Computed values

Q: What does r2SCAN give for Fe₂CoAl (space group Immm, #71)?
A: The volumetric mass density is 6.91 g cm⁻³, the E_compound − E_competing phases is 51 meV/atom and the Fermi-level density of states is 0.57 per eV per atom.

Task: estimate the r2SCAN result for OsTc₇N₄ (space group R3m, #160).
Answer: volumetric mass density 11.61 g cm⁻³, E_compound − E_competing phases 58 meV/atom, cohesion energy 6.05 eV per atom and Fermi-level density of states 0.48 per eV per atom

Q: What does r2SCAN+rVV10 give for rhombohedral arsenic telluride?
A: The volumetric mass density is 6.24 g cm⁻³, the E_compound − E_competing phases is 17 meV/atom and the cohesion energy is 2.72 eV per atom.
In the lab, As2Te3 (C2/m) shows a density of 6 g/cm³ (300 K) and a cohesive energy of 2.64 eV per atom (heats of formation).

Task: estimate the r2SCAN result for ScMo2C2H (space group P-3m1).
Answer: volumetric mass density 7.04 g cm⁻³, E_compound − E_competing phases -14 meV/atom, cohesion energy 5.90 eV per atom and Fermi-level density of states 0.41 per eV per atom

Task: estimate the r2SCAN result for PbTiWO₆ (space group P2₁/c, #14).
Answer: volumetric mass density 7.93 g cm⁻³, E_compound − E_competing phases 39 meV/atom and cohesion energy 6.07 eV per atom

Q: What does r2SCAN+rVV10 give for Nd₂CdTe₄ (space group Fd3̄m, #227)?
A: The volumetric mass density is 5.79 g cm⁻³ and the E_compound − E_competing phases is 77 meV/atom.

Task: estimate the PBEsol result for ScNb4C4N (space group I4/mmm).
Answer: volumetric mass density 7.22 g cm⁻³, E_compound − E_competing phases 26 meV/atom and Fermi-level density of states 0.32 per eV per atom

Q: What does r2SCAN give for CaCu3Co4O12 (space group Im-3)?
A: The volumetric mass density is 6.21 g cm⁻³, the E_compound − E_competing phases is 12 meV/atom, the cohesion energy is 4.60 eV per atom and the Fermi-level density of states is 0.48 per eV per atom.

Task: estimate the r2SCAN+U result for LuCu6Ta7O22 (space group R-3).
Answer: volumetric mass density 8.40 g cm⁻³ and E_compound − E_competing phases 32 meV/atom

Q: What does r2SCAN give for MnFeAl₂ (space group I4/mmm, #139)?
A: The volumetric mass density is 5.11 g cm⁻³, the E_compound − E_competing phases is -7 meV/atom, the cohesion energy is 4.06 eV per atom and the Fermi-level density of states is 0.47 per eV per atom.

Task: estimate the r2SCAN+rVV10 result for Ti3Ru2OsP3 (space group Amm2).
Answer: volumetric mass density 8.52 g cm⁻³, E_compound − E_competing phases 11 meV/atom, cohesion energy 6.32 eV per atom and Fermi-level density of states 0.81 per eV per atom

Task: estimate the r2SCAN+rVV10 result for silver indium selenide (space group Cmmm, #65).
Answer: volumetric mass density 5.40 g cm⁻³ and cohesion energy 3.25 eV per atom
Measurements on AgInSe2 (I-42d) find a cohesive energy of 3.122 eV per atom (mass spectrometry). Measurements on AgInSe2 (chalcopyrite, I-42d) find a density of 5.82 g/cm³ (298 K).

Task: estimate the r2SCAN result for Au₄Al₃ (space group R3̄m, #166).
Answer: volumetric mass density 11.98 g cm⁻³, cohesion energy 3.80 eV per atom and Fermi-level density of states 0.287 per eV per atom

Q: What does r2SCAN give for NaCa₃Gd₄Ti₃Ta₄NbO₂₈ (space group P1, #1)?
A: The volumetric mass density is 6.58 g cm⁻³, the E_compound − E_competing phases is 17 meV/atom and the cohesion energy is 6.92 eV per atom.

Q: What does r2SCAN give for silicon?
A: The volumetric mass density is 2.31 g cm⁻³, the E_compound − E_competing phases is 0 meV/atom and the cohesion energy is 4.67 eV per atom.
In experiments on Si (Fd-3m), the density is 2.329 g/cm³ (diamond, 300 K) and the cohesive energy is 4.66 eV per atom (diamond, 0 K).

Task: estimate the r2SCAN+U result for vanadium monoxide (space group P6̄m2, #187).
Answer: volumetric mass density 5.66 g cm⁻³ and E_compound − E_competing phases 363 meV/atom
In experiments on VO (rock-salt, Fm-3m), the density is 5.758 g/cm³ (287 K).

Q: What does r2SCAN give for Ti5VGe12 (space group F222)?
A: The volumetric mass density is 6.88 g cm⁻³, the E_compound − E_competing phases is 72 meV/atom, the cohesion energy is 4.49 eV per atom and the Fermi-level density of states is 0.27 per eV per atom.

Task: estimate the r2SCAN result for TlNpO₄ (space group P2₁/c, #14).
Answer: volumetric mass density 8.27 g cm⁻³, E_compound − E_competing phases 36 meV/atom and cohesion energy 5.22 eV per atom

Task: estimate the optB86b-vdW result for tetragonal copper(I) iodide.
Answer: volumetric mass density 6.04 g cm⁻³ and E_compound − E_competing phases 31 meV/atom
In experiments on CuI (marshite, γ, sphalerite type, F-43m), the density is 5.68 g/cm³.

Task: estimate the PBEsol result for ZnGa₅P₆ (space group Cm, #8).
Answer: volumetric mass density 4.16 g cm⁻³, E_compound − E_competing phases 46 meV/atom and Fermi-level density of states 0.24 per eV per atom

Q: What does r2SCAN give for Nb₆IrSi (space group Pm3̄, #200)?
A: The volumetric mass density is 9.59 g cm⁻³, the E_compound − E_competing phases is 62 meV/atom, the cohesion energy is 6.73 eV per atom and the Fermi-level density of states is 0.95 per eV per atom.

Q: What does r2SCAN give for Tb₂Ir₂Ge (space group C2/c, #15)?
A: The volumetric mass density is 12.81 g cm⁻³, the E_compound − E_competing phases is 3 meV/atom and the Fermi-level density of states is 0.61 per eV per atom.

Q: What does r2SCAN give for SmNiB3C (space group I-42m)?
A: The volumetric mass density is 7.08 g cm⁻³, the E_compound − E_competing phases is 97 meV/atom and the Fermi-level density of states is 0.32 per eV per atom.

Task: estimate the r2SCAN result for BaZrSi3O9 (space group P-6c2).
Answer: volumetric mass density 3.78 g cm⁻³, E_compound − E_competing phases -10 meV/atom and cohesion energy 6.67 eV per atom
Experiment gives it a density of 3.82 g/cm³ (bazirite, given as specific gravity).